DFT results

When Ag4SeF2 [I4/mmm] is calculated with HSE06+D3, the calculated bandgap energy is 1.98 eV. When Au<sub>7</sub>AgCuSn<sub>3</sub> [Imm2] (+2.4% uniaxial strain along [010], other dimensions held) is calculated with r2SCAN, the calculated bandgap energy is 0.00 eV. We ran evGW@r2SCAN on Ga2SeS [Cm] (remark: doubtful: the step to a band edge, which was taken from another method's bands, may not hold here) and found that its calculated bandgap energy is 2.56 eV. We ran HSE06+D3(BJ) on C4H5NO4Se [P-1] and found that its calculated bandgap energy is 4.74 eV. We ran r2SCAN+rVV10 on Nb<sub>3</sub>TiN<sub>3</sub> [Immm] and found that its calculated bandgap energy is 0.00 eV. We ran HSE06 on TaRuCoNi [Pmmm] and found that its calculated bandgap energy is 0.00 eV. We ran revPBE0 on C<sub>2</sub>N<sub>4</sub>O<sub>4</sub>Se<sub>3</sub> [C2/c] and found that its calculated bandgap energy is 2.56 eV. We ran r2SCAN on In<sub>3</sub>Ga<sub>4</sub>P<sub>3</sub>Sb<sub>4</sub> [R3m] (at 8 GPa) and found that its calculated bandgap energy is 0.00 eV. When Y<sub>2</sub>ScBN<sub>4</sub> [Pmmm] is calculated with HSE06, the calculated bandgap energy is 0.67 eV. We ran SCAN on FeNi<sub>6</sub>Ge [P4/mmm] (+0.8% uniaxial strain along [001]) and found that its calculated bandgap energy is 0.00 eV. We ran HSE06 on PbZrS<sub>3</sub> [Pm-3m] and found that its calculated bandgap energy is 1.20 eV. When RbNa<sub>2</sub>P [Pmmn] is calculated with HSE06, the calculated bandgap energy is 0.80 eV. When BaCaMnO<sub>4</sub> [Fmm2] is calculated with ωB97X, the calculated bandgap energy is 6.75 eV. We ran HSE06 on NbRh<sub>3</sub> [P6<sub>3</sub>/mmc] and found that its calculated bandgap energy is 0.00 eV. When Mn<sub>3</sub>Fe<sub>3</sub>Co<sub>2</sub>Ni<sub>2</sub> [P4mm] is calculated with PBEsol+DMFT, the calculated bandgap energy is 0.00 eV. We ran HSE06+D3 on C<sub>4</sub>H<sub>5</sub>BrClN<sub>3</sub> [P-1] (+1.5% biaxial strain in the (001) plane) and found that its calculated bandgap energy is 3.57 eV.